Simulation summary

Crystal  Symmetry  Case  Theory  Remark  Result
ordered GeSe$_{0.75}$S$_{0.25}$  P-1, no. 2  point defect N$_\text{S}$, atomically ordered alloy  DD-RSH-CAM  may be too deep; a lower state may be missing; this method missed its lab check on levels  emission width at 300 K (electron capture at charge 0) 0.31 eV
P42/nmc tetragonal HfO$_2$, Y on 6.25% of cation sites, compensating O vacancies on 1.56% of O sites  -  in-plane lattice fixed to the polar phase's (111) plane at 0% biaxial strain, most stable orientation of this phase, one Hf$_{30}$Y$_2$O$_{63}$ special quasirandom structure  DFT (LDA)  the same calculation in r2SCAN+rVV10 missed its lab check  energy relative to the polar Pca21 film 28.4 meV per formula unit
clean θ-TaN(0001) (Ta-terminated)  -  ordered monolayer of the carboxylic acid C9H18O2 (R-COOH → RCOO* + ½ H2, R = octyl), 5.38 molecules/nm², 2 per cell  rev-vdW-DF2  not checked against measurements  work function of the uncoated surface 5.29 eV
amorphous 5:1:6 indium-gallium-zinc oxide  -  O atom (neighbours Zn at 2.03 Å (which has 5 O), In at 2.06 Å (5 O), In at 2.14 Å (5 O), In at 2.34 Å (6 O)), defect-free, melt-quenched sample 5  HSE06 ΔSCF on r2SCAN geometries  not checked against measurements; a learned potential made the glass  core-level O 1s binding-energy shift (relative to its element's mean in the defect-free film) 0.06 eV
GaP  F-43m  Zn on Ga's site at the Ga core of the Lomer edge dislocation, Burgers vector 1/2⟨110⟩, line along ⟨110⟩, glide plane (001), core structure: 5/7 ring, one defect per 15.4 Å of line  HSE06 on r2SCAN geometries  not checked against measurements; includes the potential of a charged line, which depends on the cell; the crystal between the cell's cores is strongly sheared  transition level above the bulk valence band (+1/-1, at the core) 0.77 eV
aqueous cleavage of the In-O bond of In(OH)$_2$(H$_2$O)-OSn(OH)$_3$ (a cluster model of an oxide of In, Ga, Zn or Sn, such as IGZO or ITO) by HF  -  3 additional explicit water molecules, 1 M etchant, pathway in which the metal first binds the incoming group  PBE0-D3(BJ)/SMD//B3LYP-D4  this method missed its lab check; the metal has fewer neighbors than in many solids, so may react far more easily than its film; the metal may hold too few waters; ωB97M-V's barriers on metals are below measured ones; forms with a further bridge, which can be much lower, were left out  log10 of the Eyring rate per bond in s⁻¹ (25 °C, 1 mol/L of etchant) 5.8
Si$_2$Cl$_6$* → 2 SiCl$_3$* on Cl-precovered, Si-terminated NbSi$_2$(10-12) (7.8 Cl nm⁻²)  -  surface cell area 1.53 nm²  harmonic transition-state theory on r2SCAN+rVV10//rev-vdW-DF2  the same calculation in rev-vdW-DF2 missed its lab check on clean surfaces' barriers; the surface itself rearranges; the layer rearranges into a lower form than its reference; counts from the reactant's rearranged layer; the top may be too high, as its layer is in a higher form than the reactant's; only an estimate, as no saddle converged; may be too fast, as any rise to the separated fragments isn't counted  log10 of the forward rate constant in s⁻¹ (200 °C) -39.4; log10 of the forward rate constant in s⁻¹ (300 °C) -30.0; log10 of the forward rate constant in s⁻¹ (400 °C) -23.4
pristine Ta(110)  -  Mo atom (in C5MoO5; bonded to 5 C, and to 2 Ta of the surface) of the adsorbed product of the step Mo(CO)6 → Mo(CO)5* + CO*, surface concentration Γ = 0.81 nm⁻²  r2SCAN+rVV10  the product may have lower forms  shortest bond length Mo-C 1.99 Å; longest bond length Mo-C 2.29 Å; shortest bond length Mo-Ta (to the surface) 2.72 Å; longest bond length Mo-Ta (to the surface) 2.83 Å; height above the adsorbate-free surface's top heavy atom 2.2 Å